Simulation summary

Compound, Space group, Case, Theory, Result
Mg5BeNiO8, Immm, -, PBE0, "computed direct gap Eg,dir 4.318 eV"
Ga4AlB3Sb8, Pmm2, -, HSE, "computed direct gap Eg,dir 0.413 eV"
CaPb2S3, P-3m1, constrained to the CaSn2S3 lattice, r²SCAN, "computed direct gap Eg,dir 1.370 eV"
Ca3SnF2, Cmcm, under an applied pressure of 0.5 GPa, HSE, "computed direct gap Eg,dir 1.493 eV"
C10H6N4O4, Fmmm, at 1 GPa, HSE03, "computed direct gap Eg,dir 2.674 eV"
Pb2TiO4, I4/mmm, -, TM, "computed direct gap Eg,dir 1.521 eV"
ZrPt2S4Te2, C2/m, -, TASK, "computed direct gap Eg,dir 0.349 eV"
BaLa2O4, Cmcm, -, GW (G0W0 from r2SCAN), "computed direct gap Eg,dir 3.956 eV"
SnGeSTe, Pm, uniaxial strain ε = +1.5% along [010], HSE, "computed direct gap Eg,dir 1.014 eV; orientationally averaged effective hole mass (harmonic average) 0.241 m₀"
LaSc3As4Se4, Pm, -, r²SCAN, "computed direct gap Eg,dir 0.646 eV"
Cd7STe6, R3m, -, HSE, "computed direct gap Eg,dir 1.214 eV"
YGaO3, Imma, -, HSE, "computed direct gap Eg,dir 5.708 eV"
La3Y2GaO9, P3m1, -, M11, "computed direct gap Eg,dir 8.262 eV"
K2CdSiTe4, Fmm2, +0.75% biaxial strain in the (010) plane, r²SCAN, "computed direct gap Eg,dir 1.076 eV"
C4H4Br2, P-1, -, rVV10, "computed direct gap Eg,dir 2.619 eV"
C6H4BBrO2, C2/c, -0.75% isotropic strain within the (001) plane, HSE06+D3, "computed direct gap Eg,dir 4.848 eV"